At the transition-state theory on HSE06-D3(BJ)//r2SCAN+rVV10 level, tricarbonyl(trimethylenemethane)ruthenium adsorbed on a full inhibitor layer of (dimethylamino)trimethylsilane (bound by SiMe3(NMe2) + H* → SiC3H9* + C2H7N; 2.8 per nm²) on amorphous SiO2 with 4.1 OH/nm² (surface cell area 1.45 nm², p = 10 Pa) (remark: not checked against measurements; one patch of a glass that a learned potential made; the slab has a lower form; with estimated vibrations) shows a base-10 logarithm of the equilibrium fractional coverage of the intact adsorbate at 250 °C, without reactions of -9.0.
At the transition-state theory on HSE06-D3(BJ)//r2SCAN+rVV10 level, the reaction N-H* + MoCl5 → N-MoCl4* + HCl at a full inhibitor layer of acetic acid (bound by AcOH + NH2* → C2H3O2* + NH3; 4.3 per nm²), less one molecule per cell, on NH2/NH-terminated amorphous Si3N4 (4.3 NH2/nm², 4.3 NH/nm²) (surface cell area 1.16 nm², p = 10 Pa) (remark: not checked against measurements; a higher saddle may lie on the way; from a constrained structure, not a true saddle; its edge-sharing tetrahedra may be unusually reactive; one patch of a glass that a learned potential made; the by-product is still bonded; the slab has a lower form; with estimated vibrations) shows a log10 of the rate constant of the reverse reaction in s⁻¹ at 400 °C of 9.5.
At the r2SCAN on r2SCAN+rVV10 geometries level, a C atom (bonded to 3 H and C; one of 2 alike) of intact adsorbed acetone on bare TiN(100) (coverage 0.86 per nm²) shows a Q_Bader of C (ground state) of 0.01 e.
According to one-shot HSE06 on r2SCAN+rVV10 orbitals and geometries, an unsupported 8-cation-layer HfO2 (100) slab cleaved from the tetragonal P42/nmc phase (orientation given for a 3.6 × 3.6 × 5.2 Å bulk cell, each surface carrying 4 adsorbed H2O per 37 Å²) (remark: this method missed its lab check; it may have no barrier to the lower form; some molecules are loosely bound and turn easily; sensitive to the arrangement of H; only metastable; the k-mesh can miss a band edge) has an ionization energy (IE) from the bulk VBM to the higher of the two faces' vacuum levels of 8.06 eV and an ionization energy from the bulk VBM at the surface with the lower vacuum level of 7.48 eV.
At the HSE06 on r2SCAN geometries level, an O atom (bonded to 1 In, 1 Ga and 2 Zn at 1.84 to 2.18 Å) in amorphous InGaZnO4 of low density (5.53 g/cm³) (defect-free, quenched sample 6) (remark: such values missed their lab check; a learned potential made the glass) shows a ¹⁷O QCC (C_Q) of -3.32 MHz.
According to ωB97M(2)//PBE0-D3(BJ), the gas-phase reaction SiCl(NMe2)3 → Si(NMe2)3 + Cl has a BDE_298 of 499.9 kJ mol⁻¹.
At the HSE06 level, B replacing P in B3 aluminium phosphide shows a FWHM at room temperature of the luminescence from hole capture by a centre of charge -2 of 0.36 eV.
According to r2SCAN, a Ge monovacancy complexed with interstitial O in zinc-blende Si0.5Ge0.5 [F-43m, No. 216] (an ordered alloy, charge 0, atom: Si with 1 O at 1.69 Å and 3 Ge at 2.39 to 2.53 Å, 1.7 Å from the defect) has a QTAIM atomic charge of Si in the ground state of 1.07 e and a Si Bader charge variation ΔQ with respect to the perfect lattice of 0.72 e.
At the HSE06 level, Pt replacing Zr in polar orthorhombic zirconium oxide (chemical potentials referenced to the elemental phases) (remark: a hybrid suits this metal reservoir poorly; not checked against measurements) shows a ΔEf(q = -4) with the Fermi energy at the VBM of 24.27 eV.
According to r2SCAN on r2SCAN+rVV10 geometries, a C atom (bonded to H, 2 C and Ru; one of 6 alike) of intact adsorbed RuCp2 on bare Ir(111) slab (adsorption density 0.98 nm⁻²) (remark: partly dissociated, with a bond stretched by over 18%; at best metastable, as a reacted form is lower) has a Q_Bader of C (ground state) of -0.15 e, an atoms-in-molecules (AIM) charge on C with the core vacancy present and its charge counted of -1.23 e, a ΔN_Bader of the adsorbate (core-hole state minus ground state, overestimates charge transfer) of 0.90 and an initial-state ΔBE(C 1s) range across like atoms (max − min) of 0.50 eV.
At the r2SCAN+rVV10 level, the reaction H2O(g) → OH* + H* (dissociative adsorption) at the two atoms of one dimer (bare Si and bare Si) on (001)-oriented Si with an otherwise Cl-saturated 2×1 surface reconstruction (cell area 2.36 nm²) shows a change in the supercell dipole moment along the outward surface normal from the pre-reaction surface to the TS of 0.18 e Å, a Hirshfeld net atomic charge of the reacting oxygen in the activated complex of -0.17 e, a Hirshfeld net atomic charge of the reacting hydrogen in the activated complex of 0.06 e and a change in the cell's outward dipole (with the products adsorbed, from the surface before the step) of 0.08 e Å.
At the rev-vdW-DF2 level, CH4 adsorbed on Mo(110) precovered with 5.3 CH3 per nm² (1.12 nm² cell) (remark: this method missed its lab check on clean surfaces) shows a ΔE_ads (negative for stable adsorption) of -0.13 eV and an E_ads − E_ads(clean surface), positive if weaker of -0.01 eV.
According to rev-vdW-DF2, the Cu_W defect 3.1 Å below the W(100) surface has a height h of Cu above the top atoms of the bare surface of -3.14 Å, a Cu displacement from the ideal lattice site of 0.08 Å, a d_min(Cu–W) of 2.67 Å, an AIM atomic charge q_Cu of -0.20 e and a max. host atom displacement of 0.07 Å.
According to ωB97M-V/SMD//B3LYP-D4 with no outer waters, the solution-phase exchange [TeO(OH)5]⁻ + C3H4O4 ⇄ [Te(C3H2O4)(OH)5]⁻ + H2O (solvent: water) (ligand, in any protonation state: malonate) (remark: not checked against measurements, and ωB97M-V/SMD's mean absolute error on binding constants is 8.1 log units) has a log K at 25 °C of 2.0 and a ΔrG° at 25 °C of -11.3 kJ mol⁻¹.
According to B2GP-PLYP-D3(BJ)//ωB97X-D3(BJ), the electron-attachment-induced fragmentation of vapor-phase CoCl2(OH) into CoCl(OH)⁻ and neutral Cl (remark: not checked against measurements; spin-contaminated) has a 0 K thermochemical limit for the reaction of 0.08 eV.
At the rev-vdW-DF2 level, the reaction CF3C(O)O* → CF2C(O)O* + F* on Ru(0001) (remark: this method missed its lab check) shows a transition-state energy relative to the adsorbed reactant of 1.01 eV.
At the HSE06 + transition-state theory with a kT/h prefactor level, a regular O atom near the interface of amorphous Al2O3 on amorphous InGaZn4O7 (2.2 Å into the amorphous InGaZn4O7 from interface 1, total charge +1, reaction: O-H → H on another O, sought towards the channel's middle) (remark: one path at one site in one model; not checked against measurements) shows a log10 kr (s⁻¹, ZPE-corrected, T = 125 °C) of 2.8 and a log10 kr (s⁻¹, ZPE-corrected, T = 400 °C) of 7.2.
According to transition-state theory on RPBE//r2SCAN+rVV10, the reaction Ge2H6(g) → GeH3* + GeH3* (dissociative adsorption) at the two atoms of one dimer (bare Si and bare Si) on H-covered silicon (001) surface with 2×1 periodicity, apart from the reaction site, containing one subsurface Sb atom just under the reaction site (2.36 nm² supercell) (remark: r2SCAN+rVV10 missed its lab check on barriers) has a log10 of the reaction rate per free site in s⁻¹ from the gas at 1 Torr and 400 °C of -5.4, a log10 of the reaction rate per free site in s⁻¹ from the gas at 1 Torr and 600 °C of -3.6, a log10 of the reaction rate per free site in s⁻¹ from the gas at 1 Torr and 800 °C of -2.4 and a log10 of the reaction rate per free site in s⁻¹ from the gas at 1 Torr and 1000 °C of -1.6.
According to ωB97M-V//ωB97X-D3(BJ), the gas-phase dissociation Ge(CH2tBu)Cl3⁺ → GeCl3 + CH2tBu⁺ (rearranged) (remark: not checked against measurements; the ion is at best metastable) has a D(0 K) of -0.21 eV.
According to a collision-limit estimate on ωB97M-V//PBE0-D3(BJ), the gas-phase reaction WO2I2 → WO2I + I (remark: not checked against measurements) has an upper-limit estimate of log10(k∞ / s⁻¹) at T = 200 °C of -14.5, an upper-limit estimate of log10(k∞ / s⁻¹) at T = 300 °C of -9.0 and an upper-limit estimate of log10(k∞ / s⁻¹) at T = 400 °C of -5.1.
At the binary-encounter-Bethe (BEB) theory on Hartree-Fock orbitals with an ωB97M-V threshold level, gaseous Mn(O2CH)2 (name: bis(formato)manganese) (remark: not checked against measurements; Hartree-Fock's electronic state may differ from DFT's) shows a rate coefficient for ionization by electron impact (Maxwell–Boltzmann distribution, k_BT_e = 2 eV) of 1.4e-16 m³/s, a rate coefficient for ionization by electron impact (Maxwell–Boltzmann distribution, k_BT_e = 3 eV) of 1.3e-15 m³/s, a rate coefficient for ionization by electron impact (Maxwell–Boltzmann distribution, k_BT_e = 5 eV) of 1e-14 m³/s and a rate coefficient for ionization by electron impact (Maxwell–Boltzmann distribution, k_BT_e = 10 eV) of 6.1e-14 m³/s.
At the HISS level, substitutional Sn on an Ga site with added H near the amorphous SiO2/amorphous InGaZnO4 interface (at a depth of 6.3 Å in amorphous InGaZnO4 from interface 1) (remark: one site in one model; an unsure charge correction; not checked against measurements) shows an energy gain on capture of a free H atom (positive if bound), Fermi level at the a-InGaZnO4 valence band maximum of 5.91 eV, a binding energy of H relative to a free H atom (positive if bound), Fermi level at midgap of amorphous InGaZnO4 of 4.14 eV and a H binding energy with EF at the conduction band edge of a-InGaZnO4 (free-atom reference, positive = bound) of 2.36 eV.
At the r2SCAN with semicore states level, an O atom (bonded to 2 In and 2 Ga at 1.89 to 2.47 Å) in amorphous multicomponent oxide with In, Ga and Zn cations in a mole ratio of 2:2:1 (non-defective cell, melt-quench realization 4) (remark: such values missed their lab check; a learned potential made the glass) shows a ¹⁷O QCC (C_Q) of 3.07 MHz.
At the ωB97M-V//ωB97X-D3(BJ) level, the gas-phase ion-pair formation e⁻ + WFCl5 → WCl5⁺ + F⁻ + e⁻ (remark: not checked against measurements) shows a 0 K thermochemical limit for the reaction of 9.06 eV.
According to B2GP-PLYP-D3(BJ)//ωB97X-D3(BJ), SiF2Cl⁺ formation from gas-phase SiF2Cl2 (e⁻ + SiF2Cl2 → SiF2Cl⁺ + Cl + 2e⁻) (remark: not checked against measurements) has a 0 K thermochemical limit for the reaction of 13.38 eV.
At the LAK on r2SCAN geometries level, an In atom (bonded to 5 O; 3.63 Å from the defect) at interstitial H (charge +1; as a hydroxyl; nearest metals Ga at 2.4 Å, Zn at 2.6 Å, Zn at 2.7 Å, Zn at 2.8 Å and Ga at 3.2 Å) in amorphous In-Ga-Zn oxide (In:Ga:Zn = 1:3:6) (remark: such values missed their lab check, which had only other elements; a learned potential made the glass) shows a C_Q(¹¹⁵In) of 224 MHz.
At the a collision-limit estimate on r2SCAN-D4//PBE0-D3(BJ) level, the gas-phase reaction GaCl(OH)2 → Ga(OH)2 + Cl (remark: not checked against measurements) shows an upper-limit estimate of log10(k∞ / s⁻¹) at T = 200 °C of -28.4, an upper-limit estimate of log10(k∞ / s⁻¹) at T = 300 °C of -20.5 and an upper-limit estimate of log10(k∞ / s⁻¹) at T = 400 °C of -15.0.
At the PBE0-D3(BJ)//ωB97X-D3(BJ) level, gaseous Cr(acac) (name: (acetylacetonato)chromium) (remark: not checked against measurements) shows a vertical ionisation energy (VIE) of 6.09 eV, an IE_ad of 5.54 eV, an E(neutral) − E(anion) with both at the neutral equilibrium geometry of 0.40 eV, an adiabatic electron affinity (AEA) of 0.58 eV and an anion vertical detachment energy of 0.83 eV.
According to r2SCAN-D4//ωB97X-D3(BJ), the gas-phase dissociative ionization e⁻ + W(CO)3(N2) → W(CO)3⁺ + N2 + 2 e⁻ (remark: not checked against measurements) has a 0 K thermochemical limit for the reaction of 9.45 eV.
At the r2SCAN level, tetragonal CaNi4Sn2 [I4/mcm, No. 140] (relaxed using the r2SCAN functional) shows a ρ₀λ product along a (constant mean free path approximation) of 21.4 ×10⁻¹⁶ Ω m², a c-axis ρ₀λ figure of merit in the constant-mean-free-path approximation of 10.6 ×10⁻¹⁶ Ω m² and a ρλ product (constant mean free path, from the direction-averaged conductivity) of 16.0 ×10⁻¹⁶ Ω m².
According to HSE06, polar orthorhombic (Pca21) ZrO2 with Co on 9.38% of the cation sites and compensating vacancies on 4.69% of the O sites (no applied stress, random alloy modelled by one Zr29Co3O61 SQS, single-domain, axis convention: 1 the longest axis, 3 parallel to P on the fluorite-referenced branch) (remark: not checked against measurements) has a stiffness matrix element C11 of 315 GPa, a stiffness matrix element C22 of 359 GPa, a stiffness matrix element C33 of 364 GPa, a stiffness matrix element C23 of 135 GPa, a stiffness matrix element C13 of 110 GPa and a stiffness matrix element C12 of 131 GPa.
At the B3LYP-D4/C-PCM level, the second transition state in the aqueous cleavage of the Si-O bond of SiH2(OSiH3)-OSiH3 (a cluster model of hydrogen silsesquioxane) by H3PO4 (3 further explicit waters, etchant at 1 mol/L, associative path; at this point: H transfer) shows a length of the Si–O bond to the leaving group of 1.919 Å and a magnitude of the unstable-mode frequency of 511 1/cm.